DFT results

Calculations on a surface Co atom (bonded to 9 Co, and to F of the adsorbate; 0.1 Å above the adsorbate-free surface's top heavy atom; one of 4 alike) beside reacted F2 (split into 2 × F (on Co)) on pristine cobalt (0001) substrate (coverage 1.19 per nm²) with RPBE ΔSCF on r²SCAN+rVV10 geometries (remark: its lab check passed, but had no case like this; other products may be lower; about the mean of a spin-split line) yield a Co 2p3/2 chemical shift referenced to the substrate's own Co 2p3/2 line of -0.19 eV.
With PBEsol ΔSCF on r²SCAN+rVV10 geometries, we obtain for a surface Co atom (bonded to 7 Si, and to Si of the adsorbate; 0.4 Å below the adsorbate-free surface's top heavy atom) beside reacted SiH3(NiPr2) (split into C6H16NSi (on Co and Si) and H (on Co and Si)) on uncovered (111) face of CoSi<sub>2</sub> with a terminal silicon–cobalt–silicon trilayer (coverage 0.91 per nm²) (remark: its lab check passed, but had no case like this; other products may be lower) a Co 2p3/2 chemical shift referenced to the substrate's own Co 2p3/2 line of 0.10 eV.